We ran PET-OMat-S (machine-learned potential) on Nb11V (Cmmm) (remark: without LO-TO splitting) and found that its highest phonon wavenumber at q = 0 (without LO–TO splitting) is 224 cm⁻¹.

We ran DFT-PBEsol on Cd3Hg4STe6 (R3m) and found that its ΔE_f is -0.24 eV per atom.

We ran PET-OMat-S (machine-learned potential) on Cu6TiY2 (P6/mmm) (remark: without LO-TO splitting) and found that its highest phonon wavenumber at q = 0 (without LO–TO splitting) is 260 cm⁻¹.

When SSeSnZn (P6_3mc) ((0001) plane strained biaxially by -1%) is calculated with rev-vdW-DF2, the m_e* is 0.43 m0.

We ran hybrid DFT (HSE06) on AuNi3 (I4/mmm) (remark: doubtful: it includes the strain energy of another functional's geometry) and found that its ΔE_f is -0.01 eV per atom.

We ran DFT-PBEsol on HfPbS3 (R-3) (applied [11-20]–[0001] shear of +2.25%) and found that its calculated minimum direct band gap is 1.623 eV.

We ran DFT-PBEsol on CuPdV3 (I4mm) ((001) plane strained biaxially by +1.5%) and found that its density of states within about 0.2 eV of the Fermi energy is 0.873 states/eV per atom, its strain energy is 4.118 meV atom⁻¹ and its average in-plane normal stress (+ tensile, − compressive) is 3.535 GPa.

When Cu3Ti5 (P4/mmm) is calculated with DFT-PBEsol, the density of states within about 0.2 eV of the Fermi energy is 0.812 states/eV per atom, the polycrystalline shear modulus in the Voigt-Reuss-Hill approximation is 51.01 GPa, the Hill-averaged Young's modulus is 136.2 GPa, the elastic stiffness coefficient c11 is 196.8 GPa, the elastic stiffness coefficient c12 is 84.67 GPa and the elastic stiffness coefficient c13 is 127.3 GPa.